First-principles data

* Ir3Mg (space group I4/mmm), neutral interstitial hydrogen, 32-site supercell, μ_Ir at the Ir-rich limit: HSE06 (remark: doubtful: it includes the strain energy of another functional's geometry) E_f 0.16 eV